| Crystal | Symmetry | Method | Remark | Enthalpy of mixing ΔH_mix from the Immm end members Mg4CuSe5 and Ca4CuSe5 [meV per atom] |
|---|---|---|---|---|
| Ca2Mg2CuSe5 | Imm2, orthorhombic | DFT (r2SCAN) | doubtful: the cell and its end members may not have kept one structure | 30.71 |